DFT results

Ti2PSe2, two-dimensional crystal, parallel-stacked bilayer, Se on top of Ti | r2SCAN+D3(BJ) | density of states N(E) averaged over approximately EF ± 0.2 eV 0.385 states/eV per atom | bilayer binding energy 0.455 J/m^2
SnZnS2, two-dimensional crystal, 2L, θ = 180°, S atop S | rVV10 | density of states N(E) averaged over approximately EF ± 0.2 eV 0.313 states/eV per atom | bilayer binding energy 0.429 J/m^2